tetragonal Y2CuO2 in #139 by DFT-HSE06 => ΔH_f -2.46 eV atom⁻¹